Computed values

formula & space group & system & method & result & experiment \\
\hline
L12 Ni3Ge & Pm-3m & +0.8% uniaxial strain along [111] & DFT (r2SCAN) & lattice constant a 3.537 Å; density 9.332 g/cm³; mean distance to the nearest neighbour 2.493 Å; shortest distance from Ge to its first shell of neighbours 2.493 Å; longest distance from Ge to its first shell of neighbours 2.510 Å; mean transverse strain -0.206 % & unstrained Ni3Ge (ordered Cu3Au type, Pm-3m): a = 3.57 Å \\
WSi & P2$_{1}$3 & - & DFT (r2SCAN) & phonon-limited resistivity at 300 K 82.6 μΩ cm & - \\
MgPo & F-43m & - & hybrid DFT (HSE06) & electron effective mass 0.11 electron masses & - \\
NiAs-type IrSn & - & biaxially strained by +0.5% in the (11$\bar{2}$0) plane & hybrid DFT (HSE06) & lowest optical phonon at the zone centre (negative if imaginary) 105.7 cm⁻¹ & - \\